DFT results

In2 Na2 S6 Si1 (Cc, no. 9), substitutional Sb impurity at the S site (Sb_{S}) (site 1 of 6), 1 in 24 by DFT-LDA (remark: doubtful: it includes the strain energy of another functional's geometry) => ΔE_sub 2.69 eV
LiCd2AlSe4 (I-4), Sn substituting for Al, 1 in 5 by vdW-DF (remark: doubtful: it includes the strain energy of another functional's geometry) => ΔE_sub 2.26 eV